Simulation summary

When hexagonal Sc3V2Si3 (No. 193) is calculated with r2SCAN, the crystal density is 4.00 g/cm³, the E_hull (compound itself excluded from the hull) is 25 meV/atom, the cohesive energy E_c is 5.15 eV atom⁻¹ and the DOS at the Fermi level is 0.29 per eV per atom.
We ran DD-r2SCANH with spin-orbit coupling on trigonal PbTaO2N (No. 144) and found that its DD-r2SCANH minimum direct gap minus fundamental gap is 0.14 eV.
We ran r2SCAN on half-Heusler ZrNiGe and found that its shear modulus of elasticity is 88 GPa and its Young modulus is 221 GPa.
We ran r2SCAN on cubic Na3Al2V3O12 (No. 230) and found that its K_0 is 109 GPa.
We ran r2SCAN+rVV10 on rhombohedral CsPb2BiSe2S2 (No. 166) and found that its calculated E_g^dir is 1.11 eV.
When the (100) surface of Li2Te2O5 (P21/c) (slab: large) is calculated with the study of adsorption in HSE06+D4 (starting from r2SCAN's structures), the adsorption energy E_ads of OH calculated using HSE06 with the D4 dispersion correction is 1.91 eV.
When NaLiAc2O2Te2 (P4/nmm) is calculated with HSE06, the calculated bandgap energy is 3.03 eV.
We ran r2SCAN on W2B (P3221) and found that its shear modulus of elasticity is 177 GPa and its Young modulus is 454 GPa.